- Ac2RuO6 in #19: DFT-r2SCAN largest atom-resolved magnetic moment 0.95 μB, magnetisation μ_0M 0.00 T, energy by which FM order is favored over the best competing order -6 meV per magnetic atom
- Cd3Bi4As2 in #2: r2SCAN+rVV10 ΔH_f 0.07 eV/atom
- Zr2Co2Zn in #71: DFT-r2SCAN ΔH_f -0.27 eV/atom
- Ruddlesden-Popper Ca4Ti3O10: r2SCAN+U calculated bandgap energy 3.01 eV
- Mn3GaC in #221: r2SCAN+rVV10 bulk modulus B 118 GPa
- Co2GaGe2 in #164: DFT-PBEsol bulk modulus B 155 GPa
- CaPd2Cu in #139: DFT-r2SCAN magnetization M 0.00 μ_B/atom
- 4H-silicon carbide, start: r²SCAN: G₀W₀@r2SCAN smallest vertical quasi-particle gap at the G₀W₀ level with an r²SCAN reference 4.71 eV, lowest direct bandgap relative to the fundamental bandgap (one-shot GW from r2SCAN) 1.24 eV; vs experiment: SiC (3C, F-43m): smallest direct gap 6.0 eV (298 K)
- chalcopyrite CuInSe2 in I-42d: HSEsol magnetization M 0.00 μ_B/atom
- cubic barium tin oxide, neutral vacant O site (VO): r2SCAN with the RPA's correction oxygen vacancy energy E_vac with the random-phase approximation (RPA) correction 4.73 eV
- TiNb3C3 in Pm-3m: DFT-r2SCAN ρ 7.02 g/cm³, energy relative to the most stable decomposition products 170 meV per atom, crystal binding energy relative to isolated atoms 7.27 eV/atom, electronic DOS g(E_F) 0.84 per eV per atom
- MgFe3Cr8O16 in #115: DFT-HSE06 (remark: the magnetic order is undecided) largest atom-resolved magnetic moment 3.33 μB, magnetisation μ_0M 0.00 T, energy by which FM order is favored over the best competing order -41 meV per magnetic atom